Calculated properties

(-111)-oriented monoclinic HfO2 after surface hydroxylation (2.3 × 10¹⁴ terminal and 2.3 × 10¹⁴ bridging OH groups/cm²), C atom (in C6H14O3V; bonded to H, O and 2 C; one of 2 alike) of the adsorbed product of the step O-H* + VO(OiPr)3 → O-VO(OiPr)2* + iPrOH, coverage 0.76 × 10¹⁴ cm⁻² | r²SCAN on r²SCAN+rVV10 geometries (remark: the product may have lower forms) | initial-state Bader charge of C (no core hole) 0.46 e | final-state partial charge on C from Bader analysis, including the charge of the core hole -0.60 e | increase in the adsorbate's Bader electron population with the core hole (an overestimate of the charge transfer) 0.19 | range of initial-state C 1s core-level shifts among like atoms (max − min) 0.19 eV
Al2O3 on Al0.25Ga0.75N(0001), Al atom (bonded to 3 N at 1.90 to 1.99 Å and 1 Ga at 2.72 Å; 1.8 Å from the defect's centre; 3.7 Å into the Al0.25Ga0.75N from the interface at the Ga face (0001) of Al0.25Ga0.75N) at an N vacancy (charge -1; 4.0 Å into the Al0.25Ga0.75N from the interface at the Ga face (0001) of Al0.25Ga0.75N) in a stack | PBEsol ΔSCF on HSE06 geometries (remark: atoms' shifts narrowly missed their lab check; one small model of the interface; the glass has partly ordered; the frozen core made Al's shifts 12% off in test molecules) | Al 2p binding energy shift with respect to the same atom without the defect -0.49 eV | Al 2p core-level shift in the initial-state approximation, with respect to the same atom in the absence of the defect 0.07 eV | Al 2p chemical shift due to final-state effects, relative to the same atom in the defect-free system -0.56 eV
[Cu(Me-amd)]2/H2O2 thermal ALD of Cu on Cu(111), doses: 10 Pa for 2 s then 100 Pa for 10 s, with 5 s purges, Me-amd: N,N'-dimethylacetamidinate | a mean-field microkinetic model on rev-vdW-DF2 (worse than guessing on published processes) (remark: this model missed its lab check; the precursor already loosens a ligand as it lands; the model has no sink for the precursor's carbon, so any that stays limits growth; no sign that the precursor is stable; saturation is unsure, as dense layers rebuild the surface; rests on which adsorbates are assumed to crowd each other; the film may be impure) | upper bound of the ALD temperature window, 50–400 °C scan 125 °C
interstitial hydrogen close to the interface of a-SiO2 on 1L MoS2, depth of 5.1 Å in amorphous SiO2 from interface 2, 1 O neighbor(s) in charge state +1, 1 Si neighbor(s) in charge state -1 | HSE06+D3(BJ) (remark: one site in one model; its depth differs with its charge; this method missed its lab check) | U_eff (q = 0) -1.10 eV